First-principles data

HfO2/SiO2 dielectric stack on the (001) surface of Si0.75Ge0.25 constrained in plane to the Si lattice constant, O atom (bonded to 3 Si at 1.78 to 1.90 Å; 2.3 Å from the defect's centre; 1.8 Å into the amorphous SiO2 from the Si0.75Ge0.25/SiO2 interface at the channel's upper face) at a Si dangling bond (backed by one Ge, one O and one Si) with added O (charge +1; 0.2 Å into the Si0.75Ge0.25 from the Si0.75Ge0.25/SiO2 interface at the channel's upper face) in a stack
functional: PBEsol ΔSCF on HSE06 geometries
remark: atoms' shifts narrowly missed their lab check; one small model of the interface; the alloy is an ordered stand-in; the defect has rebonded away from its first site
O 1s CLS vs. the average BE in the interior of the defect-free a-SiO2 layer atop the channel: 1.47 eV
initial-state part of the O 1s CLS referenced to the defect-free amorphous SiO2 mean line on the channel's upper face: 2.34 eV
final-state part of the O 1s CLS referenced to the defect-free amorphous SiO2 mean line on the channel's upper face: -0.87 eV

clean β-Si3N4(0001) slab, surface Si atom (bonded to 3 N, and to N of the adsorbate; 0.2 Å below the adsorbate-free surface's top heavy atom; Si-N 1.63 to 1.79 Å, Si-adsorbate N 1.86 Å) beside intact adsorbed SiH2(NEt2)2, coverage 0.67 per nm²
functional: r²SCAN ΔSCF on r²SCAN+rVV10 geometries
remark: its lab check passed, but had no case like this; the surface is metastable, as it has a lower form; partly dissociated, with a bond stretched by over 18%; at best metastable, as a reacted form is lower
binding energy E_b of the silicon 2p3/2 level with respect to the vacuum level of the surface without adsorbates (calibrated to one measured line): 106.76 eV
binding energy offset of the silicon 2p3/2 photoemission peak from the substrate's own peak: -0.05 eV
initial-state term of ΔE_B(Si 2p3/2) relative to the substrate line: -0.02 eV
final-state component of the Si 2p3/2 CLS (referenced to the substrate line): -0.03 eV

HCl adsorbed on the mixed nickel/silicon-terminated (111) face of NiSi already covered with 2.6 hydrogen atoms per square nanometer, 1.16 nm² cell
functional: rev-vdW-DF2
net Bader charge of the adsorbate: -0.06 e
change in work function due to adsorption: 0.29 eV
top harmonic vibrational frequency of the adsorbed species: 2568 1/cm

the reaction SiH2I2* → SiHI2* + H* on Si-terminated CoSi2(111) precovered with 5.4 Co per nm², 1.12 nm² cell
functional: harmonic transition-state theory on RPBE//rev-vdW-DF2
remark: no saddle was found on the path
log₁₀(k_−1/s⁻¹), reverse step, per site with θ = 1 for each reacting adsorbate, T = 300 °C: 7.4
log₁₀ of the surface reaction probability per collision from the gas phase at 300 °C: 0.0

TiN (Fm-3m, No. 225), interstitial phosphorus (P_i) diffusion, at rest P takes a site of N and pushes that atom out
functional: DFT (r2SCAN)
remark: not checked against measurements; the small cell strains the interstitial, raising its energy; the small cell strains the saddle, raising its energy; a lower path may have been missed
migration barrier for 3D diffusion without ZPE correction: 1.82 eV
zero-point-corrected energy barrier to three-dimensional migration: 1.80 eV

clean Si(111) 2×2, adatom/rest-atom reconstructed, surface Si atom (bonded to H and 3 Si; 1.1 Å below the adsorbate-free surface's top heavy atom) beside reacted H2S (split into SH (on Si) and H (on Si)), coverage 0.65 per nm²
functional: r²SCAN on r²SCAN+rVV10 geometries
remark: the real surface's full reconstruction is left out; other products may be lower
ground-state QTAIM charge of Si: 0.76 e
Q_Bader of Si (final state, incl. core-hole charge): -0.80 e

RhAl (Pm-3m), Pd migration by the vacancy mechanism, on Al's site, paired with a vacancy of Al
functional: DFT (r2SCAN)
remark: not checked against measurements; may not be converged with the cell's size
solute–vacancy binding enthalpy at 0 K (positive when the pair is bound): -0.19 eV

Ge dangling bond backed by Si_2Ge, with added F, in the interface region of SiO2 on a strain-relaxed Si0.5Ge0.5(001) substrate, 0.9 Å into the Si0.5Ge0.5 from interface 1
functional: hybrid DFT (HSE06)
remark: one site in one model; the passivant doesn't stay bonded at the defect; the defect moves or rebonds away from this site; this method missed its lab check
isotropic 73Ge hyperfine parameter at the most spin-polarized atom in charge state -1: -180.0 MHz

C_Si–F complex near the interface between SiO2 and the polar faces of 4H-SiC, 3.2 Å into the 4H-SiC from interface 1, the Si face, (0001), of 4H-SiC against SiO2
functional: hybrid DFT (HSE06)
remark: one site in one model
total spin magnetic moment (q = +2): 1 μB
highest Hirshfeld atomic spin density, on C, q = +2: 0.51 μB

Ta5N6 (P6_3/mcm, No. 193), interstitial hydrogen (H_i) diffusion
functional: PBEsol on rescaled r²SCAN geometries
remark: not checked against measurements; the real crystal is probably full of vacancies, unlike this ideal one
E_m along [001] (no ZPE): 1.31 eV
energy barrier for [001] diffusion with zero-point vibrational energy from r2SCAN: 1.13 eV

non-crystalline In-Ga oxide of metal composition In:Ga = 2:1, O atom (neighbours Ga at 1.97 Å (which has 5 O), In at 2.17 Å (6 O), Ga at 2.18 Å (5 O), In at 2.19 Å (7 O)), defect-free, quenched sample 5, 1 eV broadening, energy scale calibrated to ZnO's measured peak
functional: r²SCAN with a full core hole
remark: such values missed their lab check; a learned potential made the glass
rising-edge energy at 0.25 Mb in the O K-edge absorption spectrum: 531.84 eV
intensity-weighted mean energy of the O K-edge absorption (528–548 eV): 538.61 eV
1st peak energy in O K-XANES (of 2 peaks): 533.5 eV
O K-edge XAS peak position (peak 2 of 2): 536.7 eV

amorphous multicomponent oxide with In, Ga and Zn cations in a mole ratio of 2:1:2, In atom (bonded to 6 O; to 5 O without the defect; 3.57 Å from the defect) at an O vacancy holding two H (charge 0; as two H on metals; the missing O was bonded to 1 In, 1 Ga and 1 Zn; nearest metals Ga at 1.7 Å, Zn at 2.1 Å, In at 2.2 Å, Zn at 3.4 Å and Ga at 3.5 Å)
functional: DFT (r2SCAN)
remark: such values missed their lab check, which had only other elements; a learned potential made the glass
¹¹⁵In NQCC (C_Q): 196 MHz
electric-field-gradient (EFG) asymmetry η: 0.50

non-crystalline In-Zn oxide of metal composition In:Zn = 1:3, O atom (neighbours Zn at 1.94 Å (which has 4 O), Zn at 2.00 Å (3 O), Zn at 2.00 Å (4 O), Zn at 2.13 Å (4 O); 2.59 Å from the defect) at an O vacancy (charge 0; the missing O was bonded to 4 Zn; nearest metals Zn at 1.6 Å, Zn at 1.8 Å, Zn at 1.9 Å, Zn at 2.1 Å and Zn at 3.5 Å)
functional: DFT (r2SCAN)
remark: such values missed their lab check; a learned potential made the glass
NQCC C_Q for ¹⁷O: -2.05 MHz
electric-field-gradient (EFG) asymmetry η: 0.29

monoclinic HfO2 (P21/c), Al on Hf's site next to Ba on Hf's site, charge -3, atom: O with 1 Al at 1.78 Å, 1 Hf at 2.01 Å and 1 Ba at 2.43 Å, 1.8 Å from the defect
functional: HSE06 ΔSCF on r²SCAN geometries
remark: such values missed their lab check
O 1s BE shift referenced to the same crystallographic site in the pristine host: -1.59 eV
O 1s XPS chemical shift vs. the mean of all oxygen sites in the defect-free crystal: -1.85 eV

amorphous In-Ga-Zn oxide (In:Ga:Zn = 5:1:6), Zn atom (bonded to 5 O; to 6 O without the defect; 2.72 Å from the defect) at an O vacancy with one H 2.6 Å away (charge -1; as H on metal; the missing O was bonded to 2 In and 2 Zn; the metals nearest to the vacant site are In at 1.6 Å, In at 1.9 Å, Zn at 2.6 Å, Zn at 2.7 Å and Zn at 2.9 Å)
functional: DFT (r2SCAN)
remark: not checked against measurements; a learned potential made the glass; it may ionize in a larger cell; metals trap two of the electrons, and in HSE06 such forms are almost never as stable as charge +1; without the cell's charged background, about 0.2 eV higher per unit of positive charge; with the core hole its sign may differ
Zn 1s BE shift (initial state only) vs. mean Zn BE of the defect-free film: -0.03 eV
initial-state contribution to the Zn 1s binding energy shift, referenced to the same atom with no defect present: 0.21 eV

bare MgO(100), C atom (in C2H6Al; bonded to 3 H and Al; one of 2 alike) of the adsorbed product of the step AlMe3 → AlMe2* + Me*, coverage 0.71 per nm²
functional: HSE06 ΔSCF on r²SCAN+rVV10 geometries
remark: not checked against measurements; the product may have lower forms
C 1s binding energy shift relative to C bonded to 3 H and Al in gas-phase trimethylaluminum: -1.89 eV